Formula & Symmetry & System & Theory & Remark & Density of states within about 0.4 eV of the Fermi energy [states/eV per atom] \\
\hline
WMoRu5Co & Amm2 & W_{Co}[0], simulation box of 32 atoms & r2SCAN & - & 0.870 \\
WMo & P4/nmm & neutral H interstitial, 32-atom cell & PBEsol & - & 0.597 \\
TiMo7 & P2/m & V_{Mo}[0] (site 1 of 4), simulation box of 32 atoms & HSE06 & - & 0.547 \\
Sr2LaCu9 & C2/m & - & PBEsol & - & 0.529 \\
ZrV4W & F-43m & neutral vanadium-on-zirconium antisite, simulation box of 24 atoms & HSE03 & - & 0.959 \\
Sc5P4O & I4 & Ta substituting for Sc (13-fold site), 20% Ta & HSE06 & - & 0.321 \\
Sc3Bi2Se & C2/m & P_{Se}, 1 out of 6 & HSE06 & - & 0.322 \\
CaAuF4 & I4/mcm & Ca_{Au}[0], simulation box of 24 atoms & r2SCAN+D3(BJ)-ATM+SOC & doubtful: the average over energy may be far from the value at the Fermi level itself, and can even change the other way & 0.335 \\